Simulation summary

Crystal & Symmetry & Case & Theory & Remark & Result \\
\hline
orthorhombic Au$_{4}$BiIn$_{7}$ & Amm2, no. 38 & - & DFT (r2SCAN) & - & density of states within about 0.4 eV of the Fermi energy 0.319 states/eV per atom \\
CuPt-ordered Ga2AsSb & R3m & - & RPBE & - & density of states within about 0.2 eV of the Fermi energy 0.019 states/eV per atom \\
orthorhombic B$_{4}$SnZn & Pmmm, no. 47 & pressurized to 4 GPa & rev-vdW-DF2 & - & atomic volume 10.7 Å³ per atom \\
orthorhombic Mo$_{3}$Se$_{8}$W & Imm2, no. 44 & +1.6% biaxial strain parallel to (010), zero out-of-plane strain & PBE+D3(BJ) & - & m$_{h}$* (harmonic average over directions) 0.831 m_0; elastic strain energy 6.661 meV atom⁻¹; half-trace of the in-plane stress tensor (compression negative) 3.423 GPa \\
hexagonal MoS$_{4}$W & P$\bar{6}$m2, no. 187 & - & rVV10 & - & bulk modulus K 59 GPa \\
monoclinic Al$_{2}$As$_{2}$Sc$_{2}$TaV & Pm, no. 6 & - & DFT-PBEsol & - & a 5.220 Å; b-axis lattice constant 3.759 Å; unit cell dimension c 6.796 Å; mass density 6.545 g/cc; mean NN distance 2.583 Å; conventional-cell β 90.39 ° \\
tetragonal BaO$_{6}$SrTa$_{2}$ & P4/mmm, no. 123 & - & MACE-MPA-0 (machine-learned potential) & without LO-TO splitting & highest optical phonon frequency at Γ 568 cm^-1 \\
CoNi2AgAl4 & P4/mmm & - & PET-OMat-S (machine-learned potential) & - & enthalpy of formation -0.44 eV per atom \\
rhombohedral Cu$_{3}$Ni$_{3}$Sn$_{2}$ & R$\bar{3}$m, no. 166 & pressurized to 20 GPa & DFT-PBE & - & change in cell volume -10.52 % \\
orthorhombic Al$_{2}$AsGa$_{2}$P$_{3}$ & Fmm2, no. 42 & ε_[010] = +2%, uniaxial & PBE+D4 & - & atomic volume 21.0 Å³ per atom \\
trigonal BeCd$_{3}$S$_{2}$Se$_{2}$ & P3m1, no. 156 & (11$\bar{2}$0)-plane biaxial strain: +0.5% & GLLB-SC & - & calculated energy band gap 1.93 eV \\
SnSSe & P-3m1 & - & PBE+D3(BJ) & - & enthalpy of formation -0.20 eV per atom \\
trigonal CoCu$_{2}$Ni & P3m1, no. 156 & -2.4% biaxial strain parallel to (0001), zero out-of-plane strain & DFT-PBE & - & density of states within about 0.2 eV of the Fermi energy 0.633 states/eV per atom; spin polarization near E$_{F}$ -33.98 %; largest single-site spin moment (m$_{max}$) 1.633 μB \\
TiNi & P4/mmm & - & MEAM (force field) & without LO-TO splitting & highest optical phonon frequency at Γ 234 cm^-1 \\
orthorhombic AsIn$_{2}$P & Pmm2, no. 25 & - & DFT-PBEsol & - & atomic volume 26.8 Å³ per atom \\
tetragonal Eu$_{2}$STe & P4/mmm, no. 123 & - & DFT (r2SCAN) & - & net magnetic moment μ 3.50 μB per atom \\